crystal & symmetry & case & functional & remark & shortest Hf–neighbor distance in the first coordination shell [Å] & longest Hf–X distance (X = first-shell neighbor) [Å] \\
\hline
Zr2Hf2S5Te3 & Pm, #6 & - & r2SCAN+D3(BJ) & - & 2.521 & 2.898 \\
HfZr2S3Te3 & Cm & - & r2SCAN+D3(BJ) & - & 2.484 & 2.512 \\
WHfO5 & Pm, #6 & - & r2SCAN & - & 1.944 & 2.213 \\
Zr2Hf2Se7Te & Pm, #6 & - & HSE06+D3 & - & 2.642 & 2.876 \\
ZrHfSi4C6 & Cm, #8 & - & HSE06 & - & 2.123 & 2.192 \\
HfIn2Br2I4 & C2/m, #12 & - & HSE06 & - & 2.563 & 2.856 \\
HZO (HfZrO4) & I41/a, #88 & (001)-plane biaxial strain: +1% & PBEsol & doubtful & 2.065 & 2.065 \\
Hf3Zr2N4 & C2/m & - & r2SCAN & - & 2.207 & 2.288 \\